Simulation summary

β-Ga2O3 (space group C2/m, monoclinic), potassium on the gallium site, charge +1, spin 3/2, on the Ga site with 4 O at a mean 1.84 Å, about C1 symmetry, nucleus: Ga with 6 O at 1.93 to 2.09 Å, 1.98 Å from the atom with the most spin
functional: HSE06
remark: a lower, rearranged state exists
quadrupole coupling eQVzz/h of ⁶⁹Ga: 12.4 MHz
field-gradient asymmetry η: 0.41
net spin on the atom (in its Voronoi cell): -0.008 electrons
net s spin on the atom (in its PAW sphere): -0.005 electrons
net p spin on the atom (in its PAW sphere): -0.008 electrons
net d spin on the atom (in its PAW sphere): 0.001 electrons

GaN, complex of a vacancy on the nitrogen sublattice and manganese on the gallium site, charge +1, spin 2, about Cs symmetry, nucleus: Ga with 4 N at 1.94 to 1.98 Å, 3.25 Å from the atom with the most spin
functional: DD-PBE0 on HSE06 geometries
quadrupole coupling eQVzz/h of ⁶⁹Ga: 10.4 MHz
net spin on the atom (in its Voronoi cell): 0.008 electrons